Computed values

| crystal | case | theory | remark | result |
|---|---|---|---|---|
| metathesis reaction AlH(CH3)Cl + SiH4 → AlH2Cl + SiH3CH3 in the gas phase | - | ωB97M-V//ωB97X-D3(BJ) | not checked against measurements | 298 K activation enthalpy for the singlet channel measured from the separated-reactant asymptote 100.6 kJ/mol |
| amorphous oxide with a metal composition of In:Ga:Zn = 2:1:3 | O atom (bonded to 2 In and 2 Zn at 1.88 to 2.16 Å), defect-free, melt-quenched sample 6 | HSE06 on r2SCAN geometries | such values missed their lab check; a learned potential made the glass | oxygen-17 quadrupolar coupling C_Q 0.92 MHz |